DFT (r2SCAN) predicts that BeGeAs2 (I-42d) has a ρ_calc of 4.850 g/cm3, an average distance from each atom to its closest neighbor of 2.303 Å, a cell parameter a of 5.404 Å, a c-axis length of 10.86 Å and a Be-site bond length averaged over the 4 nearest neighbours of 2.259 Å.